Simulation summary

- Sr2ZnBiSb (space group P21/m): r²SCAN+rVV10 electron occupation of the 3d subshell per zinc atom 10, Zn 3d-band center vs. EF (occupied states) -7.63 eV, electron occupation of the 6s subshell per bismuth atom 1.8, Bi 6s-band center vs. EF (occupied states) -10.92 eV, electron occupation of the 6p subshell per bismuth atom 4.7, Bi 6p-band center vs. EF (occupied states) -2.16 eV
- HoWB₄ (space group Pbam): DFT-r2SCAN electron occupation of the 5d subshell per holmium atom 2.1, VBM-referenced center of mass of the occupied Ho 5d partial DOS -3.85 eV, electron occupation of the 5d subshell per tungsten atom 4.8, VBM-referenced center of mass of the occupied W 5d partial DOS -3.35 eV, electron occupation of the 2p subshell per boron atom 2.5, VBM-referenced center of mass of the occupied B 2p partial DOS -4.51 eV
- HfTaV₂Ge₂ (space group P4mm): DFT-r2SCAN electron occupation of the 4s subshell per germanium atom 1.3, Ge 4s-band center vs. EF (occupied states) -9.86 eV, electron occupation of the 4p subshell per germanium atom 3.1, Ge 4p-band center vs. EF (occupied states) -3.76 eV
- BaZn₄Sn₁₂ (space group Im3̄): DFT-r2SCAN electron occupation of the 5p subshell per barium atom 6.0, Ba 5p-band center vs. EF (occupied states) -14.10 eV, electron occupation of the 3d subshell per zinc atom 9.9, Zn 3d-band center vs. EF (occupied states) -7.71 eV, electron occupation of the 5s subshell per tin atom 1.6, Sn 5s-band center vs. EF (occupied states) -6.98 eV